{"compound": "In2GaN2Sb", "space_group": "P3m1, No. 156", "method": "PET-MAD-S 1.6 (machine-learned potential)", "remark": "without LO-TO splitting", "top zone-centre optical mode [cm-1]": 675}
{"compound": "GdPtSn2", "space_group": "P4/mmm, No. 123", "method": "GGA-PBEsol", "E_f [eV atom⁻¹]": -0.67}
{"compound": "ordered Si0.5Sn0.5", "space_group": "P3m1, No. 156", "method": "GGA-PBE", "atomic volume [Å³/atom]": 27.9}
{"compound": "MoRuN", "space_group": "I-4m2, No. 119", "method": "PET-OMat-S (machine-learned potential)", "atomic volume [Å³/atom]": 11.9}
{"compound": "YInAlN3", "space_group": "P3m1, No. 156", "method": "GGA-PBE", "E_f [eV atom⁻¹]": -0.70}
{"compound": "PbCdSSe", "space_group": "P6_3mc, No. 186", "system": "ε = -2.25% along [0001], all other strain components zero", "method": "GGA-PBE", "E_strain [meV/atom]": 3.524, "σ (uniaxial, tension positive) [GPa]": -1.615}
{"compound": "ordered In0.5Ga0.5As", "space_group": "P3m1, No. 156", "method": "GGA-PBEsol", "crystallographic density D_x [g/cm^3]": 5.456, "mean nearest-neighbour distance [Å]": 2.503, "a [Å]": 4.142, "unit cell dimension c [Å]": 6.848, "As-site bond length averaged over the 4 nearest neighbours [Å]": 2.549}
{"compound": "Cu2SnS3", "space_group": "Cm, No. 8", "system": "Imm2 configuration", "method": "RPBE", "remark": "doubtful: it includes the strain energy of another functional's geometry", "configurational energy (Cc ordering taken as zero) [meV/atom]": -0.619}
{"compound": "Au3Cu3Sn2", "space_group": "Pm", "method": "GGA-PBEsol", "remark": "doubtful: it includes the strain energy of another functional's geometry", "E_f [eV atom⁻¹]": -0.04}
{"compound": "Cd2PbSnS4", "space_group": "Cmmm", "method": "GGA-PBEsol", "atomic volume [Å³/atom]": 22.1}
{"compound": "HfGeSiSe6", "space_group": "P2", "method": "GGA-PBE", "atomic volume [Å³/atom]": 38.3}
{"compound": "Ba2BiTaO6", "space_group": "P4/mmm, No. 123", "method": "RPBE", "atomic volume [Å³/atom]": 17.0}